DFT results

We ran HSE06 hybrid DFT on the (20-1) surface of Sb2Te5 in C2/m (ending in Te over Te and Sb, from the bulk band edges) and found that its ionization energy is 4.91 eV.
When Mn migration by the vacancy mechanism in CoSi2 in Fm-3m (fluorite-type, on Co's site, paired with a vacancy of Co) is calculated with r2SCAN meta-GGA (remark: The search reached its limit of time before it had tried every likely hop, so a lower path is likelier than usual), the migration barrier (at least along [0 1 1]) is 2.48 eV.
When fluorine substituting for tellurium in 2H-molybdenum ditelluride is calculated with DD-RSH-CAM, the zero phonon line (electron capture at charge +1) is 0.74 eV, the relaxation energy (electron capture at charge +1) is 0.28 eV, the mean phonon energy (electron capture at charge +1) is 12 meV, the lower bound on the Huang Rhys factor (electron capture at charge +1) is 22.4, the classical barrier to nonradiative capture (electron capture at charge +1) is 0.19 eV and the emission peak if radiative (electron capture at charge +1) is 0.46 eV.
When the (001) surface of AgVTeO5 in P21/c (ending in half a plane of O over Te, Ag, O, O, O, V, half a plane of O and 2 O, from the bulk band edges) is calculated with HSE06 hybrid DFT, the ionization energy is 6.59 eV.
When a vacant cadmium site in ZnCdTe2 in I-42d is calculated with r2SCAN+rVV10 with HSE06 band edges, the unpaired electrons (charge -1) is 1 and the unpaired electrons (charge -2) is 0.00.
When W on Mo's site in MoO3 in P63/m is calculated with r2SCAN with HSE06 band edges (remark: further charges may be stable), the emission width at 300 K (electron capture at charge +1) is 0.68 eV.
When an isolated Mn impurity in Pd3Te2 in Cmcm is calculated with r2SCAN meta-GGA (remark: it replaces Pd), the heat of solution at saturation is 0.41 eV, the change of volume is 3.1 Å³ per solute atom and the solute moment is 4.1 μB.
When nitrogen substituting for oxygen in MgTi2O10P2 in P21/c (4e (0.26, 0.51, 0.18)) is calculated with HSE06 hybrid DFT, the transition level above valence band (+1/0) is 1.51 eV, the transition level below conduction band (+1/0) is 3.55 eV, the transition level above valence band (0/-1) is 2.31 eV and the transition level below conduction band (0/-1) is 2.76 eV.